Simulation summary

At the DFT-LDA level, a Ti-on-Sc substitution in Co2NbScSb2 (R3m, #160) (on 1 of 4 sublattice sites) shows a ΔE_sub of 1.06 eV.

According to r2SCAN meta-GGA, As substituting for O in β-TaNO (P21/c) (1 in 8) has a ΔE_sub of 9.16 eV.

According to GGA-PBE, a Ni-on-Co substitution in epsilon-cobalt monosilicide (on 1 of 16 sublattice sites) (remark: doubtful) has a ΔE_sub of 0.13 eV.

At the r2SCAN+D3(BJ) level, a S-on-I substitution in bismuth selenide iodide (Pnma, #62) (on 1 of 8 sublattice sites) shows a ΔE_sub of 1.91 eV.

According to r2SCAN meta-GGA, a Hf-on-Sc substitution in CsCl-type AlSc (on 1 of 16 sublattice sites) has a ΔE_sub of 0.53 eV.

According to SevenNet-0+D3(BJ) (machine-learned potential), Ga substituting for Sn in ZrSnSe4 (P-3m1) (1 in 4) has a ΔE_sub of 0.01 eV.

At the r2SCAN+D3(BJ)-ATM level, a H-on-O substitution (next to 2 Ta) in NbTaO5 (Pm, #6) (on 1 of 20 sublattice sites) (remark: doubtful: it includes the strain energy of another functional's geometry) shows a ΔE_sub of 4.15 eV.

According to PET-OMat-S (machine-learned potential), an Al-on-Ge substitution (site 2 of 2) in Pt2Ge (P31m, #157) (on 1 of 9 sublattice sites) has a ΔE_sub of -1.37 eV.

At the GGA-PBE level, a Bi-on-Sn substitution in ordered Si0.5Ge0.375Sn0.125 (R3m, #160) (on 1 of 4 sublattice sites) shows a ΔE_sub of 0.94 eV.

At the GGA-PBE level, Nb substituting for Lu in Lu2CoAl8 (Cmmm) (1 in 6) (remark: doubtful: it includes the strain energy of another functional's geometry) shows a ΔE_sub of 0.63 eV.

According to GGA-PBE, a Cu-on-Ag substitution in silver indium ditelluride (R3m, #160) (on 1 of 7 sublattice sites) has a ΔE_sub of -0.02 eV.

According to GGA-PBEsol, a Fe-on-vanadium substitution in VTi2N3 (I4/mmm, #139) (on 1 of 5 sublattice sites) has a ΔE_sub of 2.25 eV.

According to rSCAN, a Ta-on-Nb substitution in niobium disilicide (P3112, #151) (on 1 of 9 sublattice sites) (remark: doubtful: it includes the strain energy of another functional's geometry) has a ΔE_sub of 0.25 eV.

According to GGA-PBEsol, an Al-on-Zn substitution in ZnN2O6 (Pa-3, #205) (on 1 of 4 sublattice sites) (remark: doubtful) has a ΔE_sub of -1.59 eV.

At the optB86b-vdW level, an Al-on-Sn substitution in zirconium nickel stannide (I-4m2, #119) (-1% biaxial strain in the (001) plane, 1/8 doping) shows a ΔE_sub of 0.89 eV.

According to GGA-PBEsol, a Mg-on-Ni substitution (4-fold site) in trinickel tetrasulfide (I41/amd, #141) (on 1 of 12 sublattice sites) has a ΔE_sub of -0.34 eV.

According to SevenNet-0 (machine-learned potential), a Ge-on-In substitution in In2CuS4 (I41/amd, #141) (on 1 of 8 sublattice sites) has a ΔE_sub of 0.37 eV.

According to SevenNet-0 (machine-learned potential), Si substituting for P in Ga4N3P (P3m1) (1 in 4) has a ΔE_sub of 1.09 eV.

At the PET-OMat-S+D3(BJ) (machine-learned potential) level, a Si-on-Al substitution (4-fold site) in Al2CS (P3m1, #156) (on 1 of 18 sublattice sites) shows a ΔE_sub of 1.48 eV.

According to r2SCAN meta-GGA, an Al-on-Ti substitution in lanthanum dititanate pyrochlore (on 1 of 8 sublattice sites) (remark: doubtful: it includes the strain energy of another functional's geometry) has a ΔE_sub of 3.61 eV.

According to r2SCAN meta-GGA, a La-on-Mg substitution in Zn2MgO3 (Pmm2, #25) (on 1 of 8 sublattice sites) has a ΔE_sub of 0.11 eV.

At the GGA-PBE level, a P-on-As substitution (5-fold site) in ZrHfAs3Se (Cmm2, #35) (+3% biaxial strain in the (110) plane (indexed on the ordered cell), 1 in 12) (remark: doubtful: it includes the strain energy of another functional's geometry) shows a ΔE_sub of -0.14 eV.

According to r2SCAN meta-GGA, a Mg-on-Mn substitution in MnHf2 (Fd-3m, #227) (on 1 of 8 sublattice sites) (remark: doubtful: it includes the strain energy of another functional's geometry) has a ΔE_sub of 1.15 eV.

At the optB88-vdW level, a Nb-on-W substitution (site 1 of 4) in WSeTe (P3m1, #156) (on 1 of 12 sublattice sites) shows a ΔE_sub of -1.39 eV.

At the PBE+rVV10L level, Au substituting for Cu in Al2Cu (P-3m1) (under +2% of biaxial strain in the (0001) plane ({111} on the underlying cubic axes), 1 in 9) (remark: doubtful: it includes the strain energy of another functional's geometry) shows a ΔE_sub of -0.48 eV.

According to GGA-PBEsol, a Ge-on-Al substitution in layered hexagonal aluminium nitride (P63/mmc, #194) (on 1 of 16 sublattice sites) (remark: doubtful: it includes the strain energy of another functional's geometry) has a ΔE_sub of 5.00 eV.

According to r2SCAN meta-GGA, Ag substituting for Mg in MgRuSn4 (I4/mcm) (1 in 4) (remark: doubtful: it includes the strain energy of another functional's geometry) has a ΔE_sub of 0.66 eV.

At the GGA-PBE level, As substituting for Si (next to 3 Co, 1 Ni and 6 Si) in CoNi2Si6 (P-3m1) (1 in 24) (remark: doubtful: it includes the strain energy of another functional's geometry) shows a ΔE_sub of 1.04 eV.

According to r2SCAN meta-GGA, Mo substituting for Hf in HfTi3 (P4/mmm) (1 in 8) has a ΔE_sub of 0.21 eV.

At the r2SCAN meta-GGA level, Si substituting for P (next to 4 Al) in InAl2P2As (P3m1) (1 in 8) (remark: doubtful: it includes the strain energy of another functional's geometry) shows a ΔE_sub of 2.41 eV.

At the PET-OMat-S (machine-learned potential) level, V substituting for Ti in ZrTi4N5 (I4/m) (1 in 16) shows a ΔE_sub of 1.54 eV.

According to r2SCAN meta-GGA, a Fe-on-Co substitution in Ti2NiCoO6 (R3, #146) (on 1 of 4 sublattice sites) (remark: doubtful: it includes the strain energy of another functional's geometry) has a ΔE_sub of -0.10 eV.